Calculated properties

Sr2CaAu3Si6 (strontium calcium gold silicide) (C2/m); DFT (r2SCAN); formation energy per atom: -0.34 eV atom⁻¹
strontium phosphide (P-3m1); DFT (r2SCAN) (remark: doubtful: it relaxed to a cell whose proportions differ from the given one's by over 8%); V/N: 31.6 Å³/atom
Nb-Ag-Co-Ni compound NbAgCo2Ni2 (Imm2); BEEF-vdW; formation energy per atom: -0.02 eV atom⁻¹
Pd-Au-Ag-In compound PdAuAgIn2 (P3m1); HISS; V/N: 20.2 Å³/atom